Calculations on In-site-doped InSb (F-43m) with 9.0×10²⁰ Zn atoms per cm³ (6.25% of that sublattice) (ordered neutral dopants, r2SCAN+rVV10 lattice parameters of the pristine host, spin-orbit coupling neglected) with TASK on r2SCAN geometries (remark: the same calculation in HSE06 missed its lab check) yield an optical bandgap increase with E<sub>F</sub> lowered rigidly in the undoped host bands to give the same hole count of 0.624 eV, a m<sub>opt</sub> (pristine host, rigid-band model, equal hole density) of 0.387 m_0 and an unscreened plasma energy of the undoped host in the rigid-band approximation at the same hole concentration of 1.79 eV.

Calculations on Ga-site-doped GaAs (F-43m) with 6.9×10²⁰ Hg atoms per cm³ (3.12% of that sublattice) (neutral dopants in a periodic supercell, undoped r2SCAN lattice parameters, without SOC) with DFT (r2SCAN) (remark: the same calculation in HSE06 missed its lab check) yield an optical bandgap increase with E<sub>F</sub> lowered rigidly in the undoped host bands to give the same hole count of 0.417 eV, a m<sub>opt</sub> (pristine host, rigid-band model, equal hole density) of 0.409 m_0 and an unscreened plasma energy of the undoped host in the rigid-band approximation at the same hole concentration of 1.52 eV.